First-principles data

Q: What does r2SCAN molecular dynamics give for the recoil ejection of F from the surface of initially bare Si(100), with buckled dimers (p(2×2)), then modified (added F: 8.5 per nm²) (kick along the outward normal to the F atom, which has 1 F-Si bond to the surface and is outermost, 1.18 nm² cell at 0 K, one trajectory after a recoil of 6.833 eV)?
A: The magnetisation integrated within the F's atomic spheres at t = 6.78 fs is 0.00 μ_B, the magnetisation integrated within the F's atomic spheres at t = 15.08 fs is 0.00 μ_B, the magnetisation integrated within the F's atomic spheres at t = 25.89 fs is 0.38 μ_B, the magnetisation integrated within the F's atomic spheres at t = 37.49 fs is 0.53 μ_B, the magnetisation integrated within the F's atomic spheres at t = 54.84 fs is 0.59 μ_B and the magnetisation integrated within the F's atomic spheres at t = 74.4 fs is 0.62 μ_B.